Simulation summary

Compound	Symmetry	System	Theory	Remark	Result
pristine monoclinic HfO$_{2}$($\bar{1}$11) slab after swapping 5.3 O atoms per nm² for 2 Br atoms each	-	1.31 nm² supercell	r2SCAN+rVV10	a rebuilt layer, which a real surface needn't reach	mean Bader charge of added Br bonded to 2 Hf -0.62 e; mean Br-Hf bond length for added Br bonded to 2 Hf 2.733 Å
CF$_{3}$COOH on the bare RuO$_{2}$(110) surface	-	coverage 0.85 per nm², reacted: split into C2O2F3 (on Ru) and H (on O), 1 O-H bond opened	r2SCAN+rVV10	this method missed its lab check; the slab's magnetism is unchecked; the slab's magnetism is probably much exaggerated; other products may be lower	adsorption energy of the reacted state relative to the gas-phase molecule (negative if exothermic) -2.98 eV
alpha-quartz SiO2	P3221	Ga on Si's site next to interstitial H, charge +1, spin 1/2, about C1 symmetry, nucleus: H with 1 O at 0.98 Å, part of the defect, 3.49 Å from the atom with the most spin	HSE06 hybrid DFT	HSE06, which gave the structure, may spread the hole too far	¹H Fermi contact coupling 0.06 MHz; electron–nuclear dipolar coupling A$_{dip}$ of ¹H (A∥ = A$_{iso}$ + 2A_dip) 1.39 MHz; atomic spin population (Voronoi partitioning) 0.000 electrons
a-InGaZnO (In:Ga:Zn = 4:1:1)	-	O atom (bonded to 3 In and 1 Zn; 2.87 Å from the defect) at interstitial H (charge -1; as H on metal; nearest metals In at 1.8 Å, In at 1.9 Å, Zn at 3.1 Å, In at 3.3 Å and Ga at 3.3 Å)	r2SCAN meta-GGA	such values missed their lab check; a learned potential made the glass; usually not the lowest form at this charge	¹⁷O quadrupolar coupling constant C_Q -1.59 MHz; quadrupolar asymmetry 0.71
dissociation of SiH$_{2}$N(C(CH$_{3}$)(NCH$_{3}$))(CH$_{3}$)* into Me-amd* and SiH$_{2}$* on the Ni-terminated δ-Ni$_{2}$Si(100) surface (axes b < a < c)	-	Me-amd: N,N'-dimethylacetamidinate	harmonic transition-state theory on optB88-vdW//rev-vdW-DF2	the same calculation in rev-vdW-DF2 missed its lab check on barriers; no saddle was found on the path	log10 k$_{f}$(200 °C) in s⁻¹ 9.5; log10 k$_{f}$(300 °C) in s⁻¹ 10.4; log10 k$_{f}$(400 °C) in s⁻¹ 11.0; log10 k$_{b}$ (s⁻¹ per site, unit coverages) at 300 °C 11.7
hydroxylated monoclinic ZrO$_{2}$($\bar{1}$11) facet bearing 4.5 bridging OH groups per square nanometer	-	reaction O-H* + HfCl4 → O-HfCl3* + HCl at a full inhibitor layer of butanal (bound by butanal + H* → C4H9O*; 3.0 per nm²), less one molecule per cell,, 1.33 nm² supercell, gas pressure 10 Pa	transition-state theory on r2SCAN+rVV10	not checked against measurements; from a constrained structure, not a true saddle; the true top may be higher; with estimated vibrations	base-10 logarithm of the per-site net rate in s⁻¹ at 150 °C, assuming no competing reactions 0.4; base-10 logarithm of the per-site net rate in s⁻¹ at 250 °C, assuming no competing reactions 3.3; base-10 logarithm of the per-site net rate in s⁻¹ at 350 °C, assuming no competing reactions 4.0
amorphous Al$_{2}$O$_{3}$ with 7.2 OH/nm²	-	reaction OH* + aniline → NHPh* + H2O, 1.11 nm² supercell, gas pressure 10 Pa	transition-state theory on ωB97M-V//r2SCAN+rVV10	not checked against measurements; one patch of a glass that a learned potential made; the slab has a lower form	−k$_{B}$ d ln k$_{des}$/d(1/T) of the gaseous product at 250 °C 0.47 eV; log10[k$_{des}$(product) (s⁻¹)] at 250 °C 11.2
orthorhombic Si$_{2}$N$_{2}$O	#36	Si vacancy (V$_{Si}$), charge -3, spin 1/2, about C1 symmetry, nucleus: Si with 3 N at 1.63 to 1.77 Å and 1 O at 1.65 Å, 3.01 Å from the atom with the most spin	r2SCAN on HSE06 geometries	-	atomic spin population (Voronoi partitioning) -0.003 electrons